Computed values

orthorhombic CdZn3STe3 [Pmm2], neutral Te-site vacancy (next to 2 Cd and 2 Zn), 32-atom cell, from the pure elements by HSE06 (remark: doubtful: it includes the strain energy of another functional's geometry) -> ΔEf 2.12 eV